Within HSE, Na2LiAlF6 in R3 is found to have a computed band gap of 9.82 eV.

SrCuAg in Imm2 was studied in r²SCAN, where its heat of formation equals -0.13 eV/atom.

ordered Cs0.5Na0.5IF2 in C2/c was studied in r2SCAN+rVV10, where its principal component of the electric field gradient at the iodine nucleus equals 210.92 10²¹ V/m², its η_Q(I) equals 0.03 and its highest ¹²⁷I NQR frequency equals 1052.4 MHz.

Within r²SCAN, LiLaTa2O7 in I-4m2 is found to have a computed E_g (direct) of 3.04 eV.

Within r²SCAN, TlAg2S2 in I4/mmm is found to have a heat of formation of -0.12 eV/atom.

Within r²SCAN, Hg3BO3 in R-3 is found to have a V/N of 17.4 Å³ per atom.

Within r2SCAN+rVV10, Li6Al5H5 in R-3m (wavelength: 633, thickness: 10) is found to have a chroma in the L*a*b* color space of 4, a solar-weighted absorptance of a planar surface of 19 %, a T_vis (daylight, 10 nm thick film) of 16 %, a hyperbolic window width ΔE of 0.66 eV and a reflectance difference between polarizations at 633 nm of 33 points.

Within r²SCAN, Ti3N2 in Immm is found to have a ρ(300 K) for 8 nm × 8 nm wire from r2SCAN of 21.9 μΩ-cm.